First-principles data

- a shorted capacitor of tetragonal (P4mm) PbTiO3 (001) on SrO-ended SrRuO3(001) and under Au(001), 17 cation planes thick, ending in TiO2, cubic perovskite SrRuO3 and fcc Au strained to fit the film, abrupt single-domain model, polarized away from the top interface: r²SCAN+rVV10 (remark: not checked against measurements; the top electrode is strained by up to 5.7%; sensitive to the k-mesh; carriers spilled into the film in r2SCAN+rVV10, so barriers and fields reflect a pinned band edge, not the interface) out-of-plane electric field E_film (negative if opposed to the polarization P) -3.9 MV/cm
- wurtzite-type Zn0.67Mg0.33O(0001) capacitor with Ir-terminated IrAl(001) electrodes at zero bias, single-domain ordered alloy film of 8 cation planes, less abundant cation in zigzag chains, atomically sharp contacts to CsCl-type IrAl strained to the film: LDA on r²SCAN+rVV10 geometries (remark: not checked against measurements; the electrode is strained by up to 6.2%; a band edge is near the Fermi level in r2SCAN+rVV10, so carriers may spill into the film) out-of-plane electric field E_film (negative if opposed to the polarization P) 4.0 MV/cm